Computed values

## Ag2BiPSr2 [#156]
PET-OMAD-S (machine-learned potential) results
shear modulus (Hill average): 26.87 GPa
Young's modulus (Hill average): 67.12 GPa
elastic constant C11: 108.7 GPa
elastic constant C12: 45.07 GPa
elastic constant C13: 23.55 GPa
elastic constant C33: 46.01 GPa

## AgAuRhZn3 [#139]
PET-OMAD-S (machine-learned potential) results
shear modulus (Hill average): 41.07 GPa
Young's modulus (Hill average): 111.8 GPa
highest zone-centre vibration of the computed cell: 237.9 cm⁻¹
energy of mixing from RhAu2Zn3 and RhAg2Zn3 in the P4/mmm structure: -14.27 meV/atom
Poisson's ratio (Hill average): 0.361
longitudinal speed of sound in a polycrystal: 4.040 km/s

## Ir2TaZr5 [#115]
PET-OMat-S (machine-learned potential) results
shear modulus (Hill average): 20.87 GPa
Young's modulus (Hill average): 59.83 GPa
highest zone-centre vibration of the computed cell: 256.9 cm⁻¹
energy of mixing from Zr3Ir and Ta3Ir in the Pm-3n structure: 28.28 meV/atom
Poisson's ratio (Hill average): 0.434

## Pd3Sn4 [#166]
SevenNet-0 (machine-learned potential) results
shear modulus (Hill average): 12.43 GPa
Young's modulus (Hill average): 35.53 GPa
elastic constant C11: 93.09 GPa
elastic constant C12: 75.53 GPa
elastic constant C13: 77.92 GPa
elastic constant C33: 111.3 GPa